Ge1 Mo3 Si5 (No. 44); PET-OMAD-S (machine-learned potential) (remark: without LO-TO splitting); highest-frequency Γ mode without LO–TO splitting 418 cm^-1
Au3Sn2Sb2 (C2/m); PBEsol (remark: without LO-TO splitting); highest-frequency Γ mode without LO–TO splitting 152 cm^-1
Au1 Cu1 Ge2 Sr1 (No. 119); PBEsol (remark: without LO-TO splitting); highest-frequency Γ mode without LO–TO splitting 216 cm^-1
La2 O6 Pt1 Zn1 (No. 14); PBEsol (remark: without LO-TO splitting); highest-frequency Γ mode without LO–TO splitting 625 cm^-1
As2 Mg1 Ni4 (No. 136); SevenNet-l3i5 (machine-learned potential) (remark: without LO-TO splitting); highest-frequency Γ mode without LO–TO splitting 266 cm^-1
La2 Mg1 P2 (No. 127); SevenNet-l3i5 (machine-learned potential) (remark: without LO-TO splitting); highest-frequency Γ mode without LO–TO splitting 298 cm^-1
Al4 Au1 Ba2 Pt1 (No. 38); PET-OMAD-S (machine-learned potential) (remark: without LO-TO splitting); highest-frequency Γ mode without LO–TO splitting 345 cm^-1
Ti2Pt (I4/mmm); PET-MAD-S 1.6 (machine-learned potential) (remark: without LO-TO splitting); highest-frequency Γ mode without LO–TO splitting 338 cm^-1
As1 Bi3 Te3 (No. 11); PET-OMAD-S (machine-learned potential) (remark: without LO-TO splitting); highest-frequency Γ mode without LO–TO splitting 140 cm^-1
Co2 Ir2 Ru1 (No. 164); SevenNet-l3i5 (machine-learned potential) (remark: without LO-TO splitting); highest-frequency Γ mode without LO–TO splitting 332 cm^-1
Al1 Co1 Cu1 Ta1 (No. 216); MACE-MPA-0 (machine-learned potential) (remark: without LO-TO splitting); highest-frequency Γ mode without LO–TO splitting 282 cm^-1
PtAu8Ag6 (R-3); EAM (force field) (remark: without LO-TO splitting); highest-frequency Γ mode without LO–TO splitting 175 cm^-1
Cu1 Ga2 Ni3 Zr2 (No. 156); SevenNet-0 (machine-learned potential) (remark: without LO-TO splitting); highest-frequency Γ mode without LO–TO splitting 225 cm^-1
Al2 Au1 Ca1 Pt1 (No. 129); PET-OMAD-S (machine-learned potential) (remark: without LO-TO splitting); highest-frequency Γ mode without LO–TO splitting 346 cm^-1
Nb2 O8 Ti1 V1 (No. 65); PBEsol (remark: without LO-TO splitting); highest-frequency Γ mode without LO–TO splitting 684 cm^-1
As1 Pd1 Ru1 (No. 216); PET-MAD-S 1.6 (machine-learned potential) (remark: without LO-TO splitting); highest-frequency Γ mode without LO–TO splitting 246 cm^-1